Calculated properties

| Crystal | Case | Theory | Remark | Result |
|---|---|---|---|---|
| amorphous oxide with a metal composition of In:Ga:Zn = 2:1:3 | Zn atom (bonded to 4 O at 1.97 to 2.11 Å), pristine, quenched model 3 | LAK on r²SCAN geometries | such values missed their lab check; a learned potential made the glass | quadrupole coupling C_Q of ⁶⁷Zn 22.6 MHz |
| amorphous In-Zn oxide (In:Zn = 1:2) | Zn atom (bonded to 5 O at 1.95 to 2.46 Å), defect-free, quenched sample 4 | LAK on r²SCAN geometries | such values missed their lab check; a learned potential made the glass | quadrupole coupling C_Q of ⁶⁷Zn -17.4 MHz |
| a-GaZnO (Ga:Zn = 1:2) | Zn atom (bonded to 5 O; to 4 O without the defect; 2.75 Å from the defect) at interstitial H (charge +1; as a hydroxyl; nearest metals Zn at 2.4 Å, Zn at 2.5 Å, Ga at 2.6 Å, Zn at 2.7 Å and Ga at 3.4 Å) | HSE06 on r²SCAN geometries | such values missed their lab check; a learned potential made the glass; includes a lasting rearrangement of the glass | quadrupole coupling C_Q of ⁶⁷Zn -7.0 MHz |
| a-InZnO (In:Zn = 1:5) | Zn atom (neighbours O at 1.96, 1.97 and 1.97 Å; H at 1.63 Å; nearest metal Zn at 2.86 Å; 1.63 Å from the defect) at interstitial H (charge -1; as H on metal; nearest metals Zn at 1.6 Å, In at 1.9 Å, Zn at 2.2 Å, Zn at 3.1 Å and In at 3.2 Å) | LAK on r²SCAN geometries | such values missed their lab check; a learned potential made the glass; usually not the lowest form at this charge; includes a lasting rearrangement of the glass | quadrupole coupling C_Q of ⁶⁷Zn 15.7 MHz; field-gradient asymmetry η 0.82 |
| amorphous Ga-Zn oxide (Ga:Zn = 1:1) | Zn atom (bonded to 4 O at 1.92 to 2.13 Å), defect-free, quenched sample 5 | LAK on r²SCAN geometries | such values missed their lab check; a learned potential made the glass; the sign means little, as η is near 1 | quadrupole coupling C_Q of ⁶⁷Zn 13.6 MHz |
| a-GaZnO (Ga:Zn = 2:1) | Zn atom (bonded to 5 O and 1 H; to 5 O without the defect; 1.82 Å from the defect) at interstitial H (charge -1; as H on metal; nearest metals Ga at 1.6 Å, Zn at 1.8 Å, Ga at 2.9 Å, Ga at 3.2 Å and Zn at 3.2 Å) | DFT (r2SCAN) | such values missed their lab check; a learned potential made the glass; usually not the lowest form at this charge | quadrupole coupling C_Q of ⁶⁷Zn -21.7 MHz; field-gradient asymmetry η 0.43 |
| a-InZnO (In:Zn = 1:3) | Zn atom (bonded to 4 O at 1.98 to 2.08 Å), pristine, quenched model 6 | r²SCAN with semicore states | such values missed their lab check; a learned potential made the glass | quadrupole coupling C_Q of ⁶⁷Zn 22.4 MHz |
| a-GaZnO (Ga:Zn = 1:5) | Zn atom (neighbours O at 1.94, 1.94 and 2.05 Å; H at 1.62 Å; nearest metal Zn at 2.93 Å; 1.62 Å from the defect) at an O vacancy holding one H (charge -1; as H on metal; the missing O was bonded to 5 Zn; nearest metals Zn at 2.0 Å, Zn at 2.0 Å, Zn at 2.2 Å, Zn at 2.4 Å and Zn at 2.5 Å) | DFT (r2SCAN) | such values missed their lab check; a learned potential made the glass; it may ionize in a larger cell; metals trap two of the electrons, and in HSE06 such forms are almost never as stable as charge +1 | quadrupole coupling C_Q of ⁶⁷Zn 20.0 MHz; field-gradient asymmetry η 0.36 |